DFT results

DFT (r2SCAN) run on orthorhombic Sc2Ba2O5 (Ima2, no. 46), at a temperature of 600 K finished: κL = 1.8 W/mK, lattice thermal conductivity κ_pure of isotopically pure material = 1.8 W/mK, κph with boundary scattering for 100 nm grains = 1.5 W/mK, lattice thermal diffusivity = 0.77 mm²/s, constant-volume volumetric heat capacity ρc_v = 2.41 MJ/(m³ K), mode-heat-capacity-weighted average anharmonic linewidth as a percentage of frequency = 7.8